Q: What does r2SCAN meta-GGA give for a neutral Zn vacancy in Au5Ag4Zn4 (P-1) (26-atom cell)?
A: The average DOS within approximately ±0.4 eV of the Fermi level is 0.291 states/eV per atom.

Q: What does vdW-DF give for Si_Sb in orthorhombic CaPtSb (Pnma, No. 62) (1 in every 8 substituted)?
A: The average DOS within approximately ±0.4 eV of the Fermi level is 0.394 states/eV per atom.

Q: What does r2SCAN meta-GGA give for a neutral Ag-on-Mg antisite (next to 7 Ag, 6 Mg and 1 Sn) in Mg4Ag3Sn (R-3m) (32-atom cell)?
A: The average DOS within approximately ±0.4 eV of the Fermi level is 0.259 states/eV per atom.

Task: estimate the HSE06 hybrid DFT result for Sb_As in tetragonal YPdAs (P4/nmm, No. 129) (1 in every 8 substituted).
Answer: average DOS within approximately ±0.4 eV of the Fermi level 0.070 states/eV per atom

Task: estimate the HSE06 hybrid DFT result for Ir_Pt in tetragonal Ti2Pt2Pd (P4/mbm, No. 127) (1 in every 12 substituted).
Answer: average DOS within approximately ±0.4 eV of the Fermi level 0.344 states/eV per atom

Task: estimate the DFT (PBEsol) result for trigonal LuAuAl (P31m, No. 157).
Answer: average DOS within approximately ±0.4 eV of the Fermi level 0.487 states/eV per atom

Task: estimate the HSE12s result for Zr_Fe in L12 FePd3 (1 in every 8 substituted).
Answer: average DOS within approximately ±0.4 eV of the Fermi level 0.363 states/eV per atom, electron spin polarization in an energy window around EF -31.56 % and largest on-site spin moment 4.045 μB

Task: estimate the HSE06 hybrid DFT result for Cr substituting for Zr in ZrNi2Si2 (I4/mmm) (1 in 5).
Answer: average DOS within approximately ±0.4 eV of the Fermi level 0.374 states/eV per atom, electron spin polarization in an energy window around EF 3.71 %, total spin moment ms of the cell 2.754 μB and largest on-site spin moment 3.907 μB

Q: What does HSE06 hybrid DFT give for an isolated sheet of TaW2S4Se2?
A: The average DOS within approximately ±0.4 eV of the Fermi level is 0.230 states/eV per atom.

Task: estimate the r2SCAN+SOC result for In_Sc in trigonal YScPd (P31m, No. 157) (1 in every 9 substituted).
Answer: average DOS within approximately ±0.4 eV of the Fermi level 0.909 states/eV per atom

Q: What does N12 give for Cu_Pd (next to 4 Co, 5 Ni and 3 Pd) in monoclinic Co2Pd3Ni3 (Cm, No. 8) (1 in every 9 substituted)?
A: The average DOS within approximately ±0.4 eV of the Fermi level is 1.315 states/eV per atom, the electron spin polarization in an energy window around EF is -62.36 %, the total spin moment ms of the cell is 17.84 μB and the largest on-site spin moment is 1.739 μB.

Task: estimate the r2SCAN+SOC result for cubic AuCu (Pm-3m, No. 221).
Answer: average DOS within approximately ±0.4 eV of the Fermi level 0.271 states/eV per atom

Q: What does HSE06 hybrid DFT give for neutral Mg_Ni in tetragonal CaMgNiGe2 (I-4m2, No. 119) (supercell of 25 atoms)?
A: The average DOS within approximately ±0.4 eV of the Fermi level is 0.228 states/eV per atom.

Task: estimate the HSE06 hybrid DFT result for neutral Va_W (next to 7 Nb and 1 W) in orthorhombic Nb13W3 (Amm2, No. 38) (supercell of 32 atoms).
Answer: average DOS within approximately ±0.4 eV of the Fermi level 0.942 states/eV per atom

Task: estimate the r2SCAN meta-GGA result for a neutral Pd-on-Cu antisite in Pd2CuIn (I4/mmm) (32-atom cell).
Answer: average DOS within approximately ±0.4 eV of the Fermi level 0.262 states/eV per atom

Q: What does MS1 give for a neutral Al vacancy in MgSc2Ru4Al (P4/mmm) (32-atom cell)?
A: The average DOS within approximately ±0.4 eV of the Fermi level is 0.713 states/eV per atom.